Simulation summary

Crystal	System	Theory	Remark	Bond strength (BDE, 0 K) [eV]
splitting of GeO(g) into atomic germanium and atomic oxygen	-	PBE0-D3(BJ)//ωB97X-D3(BJ)	not checked against measurements; an atom's spin-orbit lowering may be too small	6.46
removal of one bromine atom from an isolated MoBr₂(CO)₃ molecule to leave MoBr(CO)₃	-	PBE0-D3(BJ)//ωB97X-D3(BJ)	not checked against measurements; a ground state's spin is unsure	2.58
cleavage of the ZnF–F bond in gas-phase ZnF<sub>2</sub>	-	ωB97M-V//ωB97X-D3(BJ)	not checked against measurements	5.12
gas-phase dissociation Si(NMe2)(OMe) → Si(OMe) + NMe2	-	PBE0-D3(BJ)//ωB97X-D3(BJ)	not checked against measurements	3.81
gas-phase dissociation ZnH(OiPr) → Zn(OiPr) + H	-	CCSD(T)//ωB97X-D3(BJ)	not checked against measurements	3.45
cleavage of the NbO(OH)–O bond in gas-phase NbO<sub>2</sub>(OH)	-	r2SCAN-D4//ωB97X-D3(BJ)	not checked against measurements	6.85
cleavage of the Ru(CO)–Cl bond in gas-phase RuCl(CO)	-	CCSD(T)//ωB97X-D3(BJ)	not checked against measurements; a ground state's spin is unsure	3.63
gas-phase dissociation InMe(vinyl) → In(vinyl) + CH3	-	B2GP-PLYP-D3(BJ)//ωB97X-D3(BJ)	not checked against measurements	0.96
the gas-phase dissociation MoOClBr → MoClBr + O	-	CCSD(T)//ωB97X-D3(BJ)	not checked against measurements; some of this molecule's thresholds have a large triples correction	6.79
reaction Sb(OH)<sub>3</sub>(g) → Sb(OH)<sub>2</sub>(g) + OH(g)	-	ωB97M-V//ωB97X-D3(BJ)	not checked against measurements	3.81
gas-phase dissociation Hf(OMe)4(CO) → Hf(OMe)4 + CO	-	r2SCAN-D4//ωB97X-D3(BJ)	not checked against measurements	0.12
gas-phase dissociation MoCl5(SMe2) → MoCl4(SMe2) + Cl	-	ωB97M-V//ωB97X-D3(BJ)	not checked against measurements	1.53
reaction IrH(CO)(g) → IrH(g) + CO(g)	-	r2SCAN-D4//ωB97X-D3(BJ)	not checked against measurements; includes a large, rough spin-orbit shift	2.81
loss of one Y atom from Y(SH) to give SH in the gas phase	-	r2SCAN-D4//ωB97X-D3(BJ)	not checked against measurements; an atom's spin-orbit lowering may be too small	3.62
gas-phase dissociation GeMe(OH)3 → GeMe(OH)2 + OH	-	r2SCAN-D4//ωB97X-D3(BJ)	not checked against measurements	4.35
cleavage of the PCl<sub>2</sub>–Cl bond in gas-phase PCl<sub>3</sub>	-	CCSD(T)//ωB97X-D3(BJ)	not checked against measurements	3.22
gas-phase dissociation YH(OEt)2 → Y(OEt)2 + H	-	PBE0-D3(BJ)//ωB97X-D3(BJ)	not checked against measurements	2.74
gas-phase dissociation AlH2(nPr) → AlH2 + nPr	-	B2GP-PLYP-D3(BJ)//ωB97X-D3(BJ)	not checked against measurements	3.21
gas-phase dissociation WCpH → WH + Cp	-	r2SCAN-D4//ωB97X-D3(BJ)	not checked against measurements	3.86
cleavage of the CF<sub>2</sub>ClCF<sub>2</sub>–Cl bond in gas-phase CF<sub>2</sub>ClCF<sub>2</sub>Cl	parent molecule: 1,2-dichlorotetrafluoroethane	ωB97M-V//ωB97X-D3(BJ)	not checked against measurements	3.62
cleavage of the GeBrI<sub>2</sub>–I bond in gas-phase GeBrI<sub>3</sub>	-	r2SCAN-D4//ωB97X-D3(BJ)	not checked against measurements	2.21
gas-phase dissociation ScMe2(OH) → ScMe2 + OH	-	ωB97M-V//ωB97X-D3(BJ)	not checked against measurements	5.52
reaction CoF(CO)<sub>2</sub>(g) → CoF(CO)(g) + CO(g)	-	PBE0-D3(BJ)//ωB97X-D3(BJ)	not checked against measurements	0.92
the gas-phase dissociation CH2NH2 → NH2CH + H	parent molecule: aminomethyl radical	PBE0-D3(BJ)//ωB97X-D3(BJ)	not checked against measurements	3.25
gas-phase dissociation SiMe3Br → SiMe2Br + CH3	-	CCSD(T)//ωB97X-D3(BJ)	not checked against measurements	3.93
the gas-phase dissociation PtCl2(CO)2 → PtCl(CO)2 + Cl	-	PBE0-D3(BJ)//ωB97X-D3(BJ)	not checked against measurements	3.33
reaction CoCl<sub>2</sub>(AsH<sub>3</sub>)(g) → CoCl<sub>2</sub>(g) + AsH<sub>3</sub>(g)	-	CCSD(T)//ωB97X-D3(BJ)	not checked against measurements	0.52
cleavage of the CoF<sub>2</sub>–Cl bond in gas-phase CoF<sub>2</sub>Cl	-	ωB97M-V//ωB97X-D3(BJ)	not checked against measurements	1.87
cleavage of the GeO–Cl bond in gas-phase GeOCl	-	B2GP-PLYP-D3(BJ)//ωB97X-D3(BJ)	not checked against measurements	1.10
reaction SiH<sub>2</sub>(AsH<sub>3</sub>)(g) → SiH<sub>2</sub>(g) + AsH<sub>3</sub>(g)	-	PBE0-D3(BJ)//ωB97X-D3(BJ)	not checked against measurements	0.98
cleavage of the AsOCl<sub>2</sub>–Cl bond in gas-phase AsOCl<sub>3</sub>	-	PBE0-D3(BJ)//ωB97X-D3(BJ)	not checked against measurements	2.79
gas-phase dissociation CoCl2(NMe3) → CoCl2 + NMe3	-	ωB97M-V//ωB97X-D3(BJ)	not checked against measurements	1.30